Simulation summary

VCu₂LiS₄ (Fmm2) was studied in r²SCAN, where its magnetization M equals 0.00 μB/atom.
Within r²SCAN, InMg₂B₂ (P6₃/mmc) is found to have a magnetization M of 0.00 μB/atom.
B1 RbCl was studied in r²SCAN+rVV10, where its magnetization M equals 0.00 μB/atom.
Within PBE, RhV (Cmmm) is found to have a magnetization M of 0.00 μB/atom.
CuPdLiSb (F-43m) was studied in r²SCAN, where its magnetization M equals 0.00 μB/atom.
Within r²SCAN+rVV10, Ba4ZrTi3O12 (R3m) is found to have a magnetization M of 0.00 μB/atom.
Within r²SCAN, FeCaN₂ (I-42d) is found to have a magnetization M of 0.00 μB/atom.
FrLaO2 (P63/mmc) was studied in HSE06, where its magnetization M equals 0.00 μB/atom.
In₆Hg₄K (P4/mmm) was studied in PBE, where its magnetization M equals 0.00 μB/atom.
Within r²SCAN+rVV10, AuSi₃P₃ (R3m) is found to have a magnetization M of 0.00 μB/atom.
Within HSE06, ThZnAs2 (P3m1) is found to have a magnetization M of 0.00 μB/atom.
Within r²SCAN, Lu₅BCF (P-3m1) (remark: the magnetic order is undecided) is found to have a magnetization M of 0.14 μB/atom.
Within r²SCAN, monoclinic Nb₆C₅ is found to have a magnetization M of 0.00 μB/atom.
Ga₂Ag₇Ti₃ (P4/mmm) was studied in r²SCAN+rVV10 (remark: the magnetic order is undecided), where its magnetization M equals 0.00 μB/atom.
CdNaSb₃O₆ (P3) was studied in r²SCAN, where its magnetization M equals 0.00 μB/atom.
Cs4BeP2 (R-3m) was studied in r²SCAN+rVV10, where its magnetization M equals 0.00 μB/atom.
Within HSE06+D3, Ca2BrF2 (P4/nmm) is found to have a magnetization M of 0.00 μB/atom.
K₂F₃ (I4/mmm) was studied in r²SCAN+rVV10, where its magnetization M equals 0.00 μB/atom.
Within r²SCAN+rVV10, InRbSi₂S₆ (P3₂) is found to have a magnetization M of 0.00 μB/atom.
PdNa (Pm-3m) was studied in r²SCAN, where its magnetization M equals 0.00 μB/atom.
Within r²SCAN, Cs2LiPS4 (C2) is found to have a magnetization M of 0.00 μB/atom.
AlTeBr₃Cl₄ (P-3) was studied in r²SCAN+D4, where its magnetization M equals 0.00 μB/atom.
Within r²SCAN+rVV10, In2ZrS4Cl2 (C2/m) is found to have a magnetization M of 0.00 μB/atom.
Within r²SCAN+rVV10, Zr₂BiTlCl₄ (P-6m2) is found to have a magnetization M of 0.00 μB/atom.
Within r²SCAN+rVV10, PtCs₂Cl₃F₃ (R3m) is found to have a magnetization M of 0.00 μB/atom.
Li₄NaSb (P6/mmm) was studied in r²SCAN, where its magnetization M equals 0.00 μB/atom.
Within r²SCAN+rVV10, CsLuI3 (P63/mmc) is found to have a magnetization M of 0.00 μB/atom.
Within r²SCAN, HgLi₂SiTe₄ (I-4) is found to have a magnetization M of 0.00 μB/atom.
Si3P2 (C2/m) was studied in r²SCAN, where its magnetization M equals 0.00 μB/atom.
Zn₂BaP₂ (I4/mmm) was studied in r²SCAN, where its magnetization M equals 0.00 μB/atom.
PbTlOF (Pmn2₁) was studied in r²SCAN+rVV10, where its magnetization M equals 0.00 μB/atom.
VAuZnO₄ (I-4) was studied in r²SCAN, where its magnetization M equals 0.00 μB/atom.